[r2SCAN meta-GGA] amorphous In-Ga-O with In:Ga = 1:5, Ga atom (bonded to 4 O; 3.68 Å from the defect) at an O vacancy holding one H (charge +1; as H on metal; the missing O was bonded to 1 In and 2 Ga; nearest metals Ga at 1.9 Å, Ga at 2.1 Å, In at 2.2 Å, Ga at 3.6 Å and Ga at 3.6 Å) (remark: such values missed their lab check; a learned potential made the glass): quadrupole coupling C_Q of ⁷¹Ga = 12.7 MHz, field-gradient asymmetry η = 0.66
[LAK on r2SCAN geometries] amorphous In-Ga oxide (In:Ga = 1:2), Ga atom (bonded to 4 O; 3.63 Å from the defect) at interstitial H (charge -1; as a hydroxyl; nearest metals Ga at 2.4 Å, In at 2.7 Å, Ga at 2.8 Å, Ga at 3.1 Å and Ga at 3.2 Å) (remark: such values missed their lab check; a learned potential made the glass; metals trap two of the electrons, and in HSE06 such forms are almost never as stable as charge +1; includes a lasting rearrangement of the glass): quadrupole coupling C_Q of ⁷¹Ga = -19.9 MHz
[HSE06 on r2SCAN geometries] amorphous Ga-Zn-O with Ga:Zn = 2:1, Ga atom (with a share of the trapped electrons; neighbours O at 1.88 and 1.90 Å; H at 1.79 Å; nearest metal Zn at 2.32 Å; 1.4 Å from the defect) at an O vacancy holding one H (charge -1; as H on metal; the missing O was bonded to 2 Ga and 1 Zn; nearest metals Ga at 1.4 Å, Zn at 1.8 Å, Ga at 2.2 Å, Ga at 3.1 Å and Ga at 3.2 Å) (remark: such values missed their lab check; a learned potential made the glass; metals trap two of the electrons): quadrupole coupling C_Q of ⁷¹Ga = -36.5 MHz, field-gradient asymmetry η = 0.73